With rev-vdW-DF2, we obtain for the reaction Ru(hfac)2(CO)2* → Ru(hfac)(CO)2* + hfac* on Ru(0001) precovered with 5.0 H per nm² (1.59 nm² cell, hfac: hexafluoroacetylacetonate) (remark: this method missed its lab check on clean surfaces' barriers; the search may have missed a lower arrangement of the layer; DFT didn't follow the whole path) a forward barrier E_a,fwd, referenced to the adsorbed reactant of 0.59 eV.
With optB88-vdW//rev-vdW-DF2, we obtain for the reaction SiH3N(CH3)2* → N(CH3)2* + SiH3* on Si-terminated tetragonal MoSi2(112) precovered with 4.0 N(CH3)2 per nm² (1.24 nm² cell) (remark: the same calculation in rev-vdW-DF2 missed its lab check on clean surfaces' barriers; the surface itself rearranges; DFT didn't follow the whole path) a forward barrier E_a,fwd, referenced to the adsorbed reactant of 1.86 eV and a saddle-point energy with respect to the gaseous reactant of 1.34 eV.
With RPBE//rev-vdW-DF2, we obtain for the reaction Ni(acac)2* → Ni(acac)* + acac* on Ni/Si-terminated NiSi(111) precovered with 7.8 Ni per nm² (1.54 nm² cell, acac: acetylacetonate) (remark: the surface itself rearranges; DFT didn't follow the whole path) a forward barrier E_a,fwd, referenced to the adsorbed reactant of 0.48 eV and a saddle-point energy with respect to the gaseous reactant of 0.23 eV.
With optB88-vdW//rev-vdW-DF2, we obtain for the reaction AlH3(N(CH3)3)* → AlH2(N(CH3)3)* + H* on Al-terminated Al3Ta(110) precovered with 8.6 CH3O per nm² (1.4 nm² of surface per periodic cell) (remark: the same calculation in rev-vdW-DF2 missed its lab check on clean surfaces' barriers; an adsorbed state may be short-lived; it may split as it lands; the layer has a lower arrangement that the search missed; the surface itself rearranges; the layer rearranges into a higher form than its reference, and a lower one may exist; only an estimate, as no saddle converged) a forward barrier E_a,fwd, referenced to the adsorbed reactant of 0.41 eV.
Calculations on MoOCl3* dissociation to MoOCl2* + Cl* on Al/Mo(110) with 14.3 Al atoms/nm² (1.12 nm² of surface per periodic cell) with rev-vdW-DF2 (remark: this method missed its lab check on clean surfaces' barriers; it may split as it lands) yield a forward barrier E_a,fwd, referenced to the adsorbed reactant of 0.15 eV.
With RPBE//rev-vdW-DF2, we obtain for the reaction SiBr2N(CH3)2* → SiBrN(CH3)2* + Br* on Si-terminated Mo5Si3(110) a forward barrier E_a,fwd, referenced to the adsorbed reactant of 0.25 eV.
Calculations on Rh(acac)(CO)2* → Rh(CO)2* + acac* on Rh(111) with 15.9 Zn per nm² preadsorbed (1.57 nm² cell, acac: acetylacetonate) with RPBE//rev-vdW-DF2 (remark: the saddle is mainly another motion than the bond's breaking; the reactant is unbound in this method, so this means little) yield a forward barrier E_a,fwd, referenced to the adsorbed reactant of 0.60 eV.
Calculations on the decomposition of surface-bound SiH3Cl to surface-bound SiH3 and Cl on Si-terminated NbSi2(10-12) bearing an Cl precoverage of 9.1 per nm² (1.53 nm² of surface per periodic cell) with RPBE//rev-vdW-DF2 (remark: the surface itself rearranges; the layer rearranges into a lower form than its reference; an adsorbed state may be short-lived; the layer has a lower arrangement that the search missed; the barrier may be too high, as the path starts above the reactants' lowest state; counts from the reactant's rearranged layer; the top may be too high, as its layer is in a higher form than the reactant's; the search may have missed a lower arrangement of the layer; may include a further rebuilding of the surface; the reactant is unbound in this method, so this means little) yield a forward barrier E_a,fwd, referenced to the adsorbed reactant of 3.24 eV.
With r2SCAN+rVV10//rev-vdW-DF2, we obtain for the reaction AlH3(N(CH3)3)* → AlH2(N(CH3)3)* + H* on Al/Co-terminated CoAl(110) precovered with 14.3 Al per nm² (0.91 nm² of surface per periodic cell) (remark: the same calculation in rev-vdW-DF2 missed its lab check on clean surfaces' barriers; the barrier may be too high, as the path starts above the reactants' lowest state; the slab's lower magnetic state isn't used) a forward barrier E_a,fwd, referenced to the adsorbed reactant of 0.43 eV, a saddle-point energy with respect to the gaseous reactant of -1.43 eV and a transition-state energy relative to that on the clean surface, both referenced to the gas phase of 2.44 eV.
With RPBE//rev-vdW-DF2, we obtain for the reaction Al(CH3CH(CH2)CH3)3* → Al(CH3CH(CH2)CH3)2* + CH3CH(CH2)CH3* on Al/Ni-terminated NiAl(110) precovered with 1.2 acac per nm² (1.64 nm² cell, acac: acetylacetonate) (remark: the saddle has no imaginary mode on a rigid slab; the reactant is unbound in this method, so this means little; the top lies below the separated reactants or products) a forward barrier E_a,fwd, referenced to the adsorbed reactant of -0.48 eV.
With r2SCAN+rVV10//rev-vdW-DF2, we obtain for the reaction Ru(chd)(CO)3* → Ru(cyclo[CH2CHCHCHCHCH])(CO)3* + H* on Al-terminated RuAl(100) precovered with 6.2 CH3 per nm² (1.61 nm² cell, chd: 1,3-cyclohexadiene) (remark: the same calculation in rev-vdW-DF2 missed its lab check on clean surfaces' barriers; the barrier may be too high, as the path starts above the reactants' lowest state) a forward barrier E_a,fwd, referenced to the adsorbed reactant of 2.34 eV and a saddle-point energy with respect to the gaseous reactant of 1.44 eV.
Calculations on the surface reaction SiH4(ads) → SiH3(ads) + H(ads) on Co/Si-terminated CoSi(100) initially covered with PF3 at 4.3 per nm² (1.17 nm² of surface per periodic cell) with r2SCAN+rVV10//rev-vdW-DF2 (remark: the same calculation in rev-vdW-DF2 missed its lab check on clean surfaces' barriers; the slab's lower magnetic state isn't used) yield a forward barrier E_a,fwd, referenced to the adsorbed reactant of 0.11 eV, a reverse barrier height, E_b,rev, from products at infinite separation on the surface of 0.38 eV and a saddle-point energy with respect to the gaseous reactant of -1.10 eV.
With r2SCAN+rVV10//rev-vdW-DF2, we obtain for the reaction SiH2Cl2* → SiH2Cl* + Cl* on Ru/Si-terminated CsCl-type RuSi(110) precovered with 7.2 Cl per nm² (0.97 nm² of surface per periodic cell) (remark: the same calculation in rev-vdW-DF2 missed its lab check on clean surfaces' barriers; the layer rearranges into a higher form than its reference, and a lower one may exist; the saddle has no imaginary mode on a rigid slab; the surface itself rearranges; the saddle is mainly another motion than the bond's breaking) a forward barrier E_a,fwd, referenced to the adsorbed reactant of 0.94 eV.
Calculations on H atom transfer from adsorbed CH3CH(CH3)NCCH3 to the Al-terminated Ni2Al3(10-11) surface, leaving CH3C(CH3)NCCH3* with r2SCAN+rVV10//rev-vdW-DF2 (remark: the same calculation in rev-vdW-DF2 missed its lab check) yield a forward barrier E_a,fwd, referenced to the adsorbed reactant of 1.27 eV.
With rev-vdW-DF2, we obtain for the reaction BHF* → BH* + F* on Ir(100) (remark: this method missed its lab check) a forward barrier E_a,fwd, referenced to the adsorbed reactant of 0.72 eV.
With rev-vdW-DF2, we obtain for CH3NHCCH* → CH3NCCH* + H* on Al/Cu-terminated θ-CuAl2(101) (remark: this method missed its lab check; the surface itself rearranges) a forward barrier E_a,fwd, referenced to the adsorbed reactant of 1.33 eV and a saddle-point energy with respect to the gaseous reactant of -1.32 eV.